Task: estimate the r2SCAN meta-GGA result for a VSi2 contact to InAs (110).
Answer: γ_int 1.55 J m⁻²

Task: estimate the r2SCAN meta-GGA result for a NiGe contact to Ge (110).
Answer: γ_int 1.05 J m⁻²

Task: estimate the r2SCAN meta-GGA result for Mg on In2AsP(001).
Answer: γ_int -0.503 J m⁻²

Task: estimate the r2SCAN meta-GGA result for an In contact to Ge (111).
Answer: γ_int 0.305 J m⁻²

Task: estimate the r2SCAN meta-GGA result for Ba on InGaP2(110).
Answer: γ_int -1.80 J m⁻²

Task: estimate the r2SCAN meta-GGA result for a Cr contact to ZnTe (110).
Answer: γ_int 1.96 J m⁻²

Q: What does r2SCAN meta-GGA give for a Rh contact to ZnSe (110)?
A: The γ_int is 1.27 J m⁻².

Q: What does r2SCAN meta-GGA give for a TiSi2 contact to InAs (110)?
A: The γ_int is 1.29 J m⁻².

Task: estimate the r2SCAN meta-GGA result for a Mo contact to ZnS (001).
Answer: γ_int 1.47 J m⁻²

Q: What does r2SCAN meta-GGA give for an Ag contact to SiGe (110)?
A: The γ_int is 0.878 J m⁻².

Q: What does r2SCAN meta-GGA give for PdCoO2 on GaAs(001)?
A: The γ_int is -1.75 J m⁻².

Q: What does r2SCAN meta-GGA give for a ZrSi2 contact to Si (110), with Er segregated at the interface?
A: The γ_int is 0.488 J m⁻².

Task: estimate the r2SCAN meta-GGA result for an Er3Si5 contact to BeTe (001).
Answer: γ_int -0.418 J m⁻²

Q: What does r2SCAN meta-GGA give for WGe2 on Si(001)?
A: The γ_int is 1.14 J m⁻².

Task: estimate the r2SCAN meta-GGA result for a Bi contact to GaAs (110).
Answer: γ_int 0.630 J m⁻²

Task: estimate the r2SCAN meta-GGA result for Ir on AlGaAs2(001).
Answer: γ_int 0.812 J m⁻²

Task: estimate the r2SCAN meta-GGA result for a Cu contact to CdSe (000-1).
Answer: γ_int 0.966 J m⁻²

Q: What does r2SCAN meta-GGA give for a Rh contact to GaAs (100)?
A: The γ_int is 0.181 J m⁻².

Task: estimate the r2SCAN meta-GGA result for an Y3Ge5 contact to SiGe (100).
Answer: γ_int 0.619 J m⁻²

Q: What does r2SCAN meta-GGA give for HfSi2 on GaAs(001)?
A: The γ_int is 0.0884 J m⁻².

Task: estimate the r2SCAN meta-GGA result for an In contact to AlGaSb2 (110).
Answer: γ_int 0.264 J m⁻²

Q: What does r2SCAN meta-GGA give for a Sn contact to GaSb (100)?
A: The γ_int is 0.138 J m⁻².

Task: estimate the r2SCAN meta-GGA result for a LaSi contact to InAs (100).
Answer: γ_int -0.880 J m⁻²

Q: What does r2SCAN meta-GGA give for an YSb contact to Si (100)?
A: The γ_int is 0.780 J m⁻².

Q: What does r2SCAN meta-GGA give for Rh2Ge on AlP(001)?
A: The γ_int is 0.675 J m⁻².

Q: What does r2SCAN meta-GGA give for PdSi on Cd2SeTe(001)?
A: The γ_int is 0.484 J m⁻².

Q: What does r2SCAN meta-GGA give for Re on ZnTe(110)?
A: The γ_int is 1.71 J m⁻².

Q: What does r2SCAN meta-GGA give for Mg on BP(001)?
A: The γ_int is 0.481 J m⁻².

Q: What does r2SCAN meta-GGA give for an YGe contact to Ge (111)?
A: The γ_int is 0.663 J m⁻².

Task: estimate the r2SCAN meta-GGA result for a NiGa contact to InP (100).
Answer: γ_int 0.796 J m⁻²

Task: estimate the r2SCAN meta-GGA result for a Ti contact to CdS (000-1).
Answer: γ_int -2.77 J m⁻²

Q: What does r2SCAN meta-GGA give for a Pb contact to InAs (100)?
A: The γ_int is 0.465 J m⁻².